DFT results

ordered W₀.₃₇₅Mo₀.₆₂₅N [P-3m1], biaxially strained by -1% in the (0001) plane
functional: DFT (r2SCAN)
strain component in the direction normal to (0001): 0.556 %

calcite-type AlBO3 [R-3c], -1.5% biaxial strain in the (0001) plane
functional: DFT-PBEsol
strain component in the direction normal to (0001): 0.890 %

In₂Ag₃Au [P-6m2], biaxially strained by +3.6% in the (0001) plane
functional: DFT-PBEsol
strain component in the direction normal to (0001): -1.812 %

Zr₅C₂N₃ [R-3m], biaxially strained by -1.5% in the (0001) plane
functional: DFT (r2SCAN)
strain component in the direction normal to (0001): 0.922 %

AlGa₂PAs₂ [P3m1], biaxially strained by +0.5% in the (0001) plane
functional: DFT-PBE
strain component in the direction normal to (0001): -0.218 %

ordered W₀.₅Mo₀.₅Te₂ [P-3m1], biaxially strained by +1.5% in the (0001) plane
functional: rev-vdW-DF2
strain component in the direction normal to (0001): -0.761 %

sulphotsumoite (Bi₃Te₂S), biaxially strained by -1.6% in the (0001) plane
functional: PBE+D3(BJ)
strain component in the direction normal to (0001): 1.918 %

CeSrO₃ [P3m1], biaxially strained by -1% in the (0001) plane
functional: DFT-PBE
strain component in the direction normal to (0001): 1.038 %

Hf2Ta2NbC5 [R-3m], +2% biaxial strain in the (0001) plane
functional: DFT-PBEsol
strain component in the direction normal to (0001): -1.269 %

ordered CdS₀.₅Se₀.₅ [R3m], biaxially strained by +1.5% in the (0001) plane
functional: DFT-PBEsol
strain component in the direction normal to (0001): -1.337 %

2H-GaAgO₂, biaxially strained by -2.4% in the (0001) plane
functional: DFT-PBE
strain component in the direction normal to (0001): 0.858 %

AlAg [P-6m2], biaxially strained by +1.6% in the (0001) plane
functional: DFT-PBEsol
strain component in the direction normal to (0001): -1.113 %

ordered Hf₀.₂₅Zr₀.₇₅Se₂ [P-3m1], biaxially strained by +1.5% in the (0001) plane
functional: PBE+D3(BJ)
strain component in the direction normal to (0001): -0.608 %

gamma-GaSe [R3m], biaxially strained by +2% in the (0001) plane
functional: PBE+D3(BJ)
strain component in the direction normal to (0001): -1.381 %

MgGeN2 [P3m1], +1% biaxial strain in the (0001) plane
functional: DFT-PBEsol
strain component in the direction normal to (0001): -0.488 %

Zn2NiO3 [P-3m1], -2% biaxial strain in the (0001) plane
functional: DFT-PBE
strain component in the direction normal to (0001): 1.883 %

β-Nb₂N [P-31m], biaxially strained by -3.6% in the (0001) plane
functional: DFT (LDA)
strain component in the direction normal to (0001): 3.376 %

SnSi4Ge5 [R3m], -2% biaxial strain in the (0001) plane
functional: DFT-PBE
strain component in the direction normal to (0001): 0.911 %

ordered AlAs₀.₅Sb₀.₅ [P3m1], biaxially strained by -1% in the (0001) plane
functional: DFT-PBEsol
strain component in the direction normal to (0001): 0.499 %

Sn₃Pb₄S₅Se₂ [R3m], biaxially strained by -3% in the (0001) plane
functional: DFT-PBE
strain component in the direction normal to (0001): 2.995 %

Sn₃Ti₅ [P6₃/mcm], biaxially strained by +2.4% in the (0001) plane
functional: DFT-PBE
strain component in the direction normal to (0001): -1.002 %

ordered W₀.₇₅Mo₀.₂₅S₁.₇₅Se₀.₂₅ [P3m1], biaxially strained by +1% in the (0001) plane
functional: PBE+D3(BJ)
strain component in the direction normal to (0001): -0.333 %

ordered Ga₀.₅Al₀.₅ [P-3m1], biaxially strained by +2.4% in the (0001) plane
functional: DFT-PBE
strain component in the direction normal to (0001): -1.987 %

CoFeC₂O₆ [R-3], biaxially strained by -1.6% in the (0001) plane
functional: DFT (LDA)
strain component in the direction normal to (0001): 2.161 %